Computed values

| Compound | Theory | Remark | Activation barrier relative to the adsorbed reactant [eV] |
|---|---|---|---|
| surface reaction Ru(cyclo[C(CHCH3)CHCHCHCHCH])(CH2CHCHCH2)_ads → Ru(CH2CHCHCH2)_ads + cyclo[C(CHCH3)CHCHCHCHCH]_ads on Ru(0001) | rev-vdW-DF2 | this method missed its lab check; the saddle has no imaginary mode on a rigid slab; the barrier may be too low, as DFT didn't follow the whole path | 0.44 |
| the reaction MoCpN(CO)2* → MoN(CO)2* + (Cp)* on Mo(110) | optB88-vdW//rev-vdW-DF2 | the same calculation in rev-vdW-DF2 missed its lab check; only an estimate, as no saddle converged | 2.25 |